Simulation summary

## L12 Pt3Ag, -4.5% axial strain in the [001] direction
DFT-PBE results
average DOS within approximately ±0.2 eV of the Fermi level: 0.908 states/eV per atom
mean Fermi speed: 4.167 10⁵ m/s
elastic strain energy: 10.13 meV atom⁻¹
longitudinal stress in uniaxial tension (+) or compression (−): -4.093 GPa

## LiAu (lithium auride) in I4_1/amd
DFT-PBEsol results
average DOS within approximately ±0.2 eV of the Fermi level: 0.314 states/eV per atom
mean Fermi speed: 7.921 10⁵ m/s
total energy with respect to the CsCl structure type: 46.40 meV atom⁻¹

## Ti3HfN4 in Cmmm
DFT-PBE results
average DOS within approximately ±0.2 eV of the Fermi level: 0.404 states/eV per atom

## CeFeCoP2 in I-4m2
DFT-r2SCAN results
average DOS within approximately ±0.2 eV of the Fermi level: 1.054 states/eV per atom

## ZnLi in Pm-3m
DFT-PBEsol results
average DOS within approximately ±0.2 eV of the Fermi level: 0.305 states/eV per atom
mean Fermi speed: 10.55 10⁵ m/s
polycrystalline shear modulus in the Voigt-Reuss-Hill approximation: 19.86 GPa
Young's modulus (Voigt–Reuss–Hill average): 51.24 GPa
second-order elastic constant C11: 45.08 GPa
second-order elastic constant C12: 38.50 GPa

## AgW in Pmma
PBE+SOC results
average DOS within approximately ±0.2 eV of the Fermi level: 0.718 states/eV per atom
mean Fermi speed: 4.018 10⁵ m/s

## rock-salt scandium(III) nitride, +1.2% axial strain in the [110] direction
DFT-PBEsol results
average DOS within approximately ±0.2 eV of the Fermi level: 0.029 states/eV per atom
elastic strain energy: 1.839 meV atom⁻¹
longitudinal stress in uniaxial tension (+) or compression (−): 4.626 GPa

## Ni2KPBr in I4mm, 2 GPa
WC results
average DOS within approximately ±0.2 eV of the Fermi level: 0.701 states/eV per atom

## WTi4C5 in R-3m, +2% strain along the [0001] axis, no transverse cell relaxation
DFT-PBE results
average DOS within approximately ±0.2 eV of the Fermi level: 0.227 states/eV per atom

## W2Ta2CN3 in Imm2, -1.2% axial strain in the [100] direction
DFT-r2SCAN results
average DOS within approximately ±0.2 eV of the Fermi level: 0.256 states/eV per atom
elastic strain energy: 3.142 meV atom⁻¹
longitudinal stress in uniaxial tension (+) or compression (−): -7.617 GPa

## NbTiC2 in P4/mmm
DFT-r2SCAN results
average DOS within approximately ±0.2 eV of the Fermi level: 0.305 states/eV per atom
mean Fermi speed: 6.600 10⁵ m/s
polycrystalline shear modulus in the Voigt-Reuss-Hill approximation: 219.1 GPa
Young's modulus (Voigt–Reuss–Hill average): 525.0 GPa
second-order elastic constant C11: 568.7 GPa
second-order elastic constant C12: 175.6 GPa

## Sn2GePb in Pmm2
SCAN results
average DOS within approximately ±0.2 eV of the Fermi level: 0.139 states/eV per atom